silicon (Fd$\bar{3}$m), ordered alloy with Zn on 1 of 16 Si sites, charge-neutral Si$_{15}$Zn cell with F$\bar{4}$3m symmetry, sheared on the (111) plane in the [11$\bar{2}$] direction, remaining stresses relaxed to zero; HSE06 on r²SCAN geometries (remark: on a coarse k-mesh that may miss the band edges); band gap (from the highest filled to the lowest empty level, so zero if the guest adds carriers, at r2SCAN's highest stress) 0.00 eV